| crystal | space group | theory | result |
|---|---|---|---|
| triclinic V3SnO8 | P1 | r²SCAN+U | crystal density 5.34 g/cm3; ΔE vs. competing phases 32 meV/atom |
| CaTe | P63/mmc | DFT-HSE06 | minimum vertical separation between the two lowest conduction bands near the CBM (HSE06, up to 5 eV) 0.07 eV |
| monoclinic AuCuSiTe3 | Cc | DFT-r2SCAN | magnetization M 0.0 Bohr magnetons per atom |
| cubic GaSr2GeO6 | Fm-3m | r²SCAN+rVV10 | B0 179 GPa |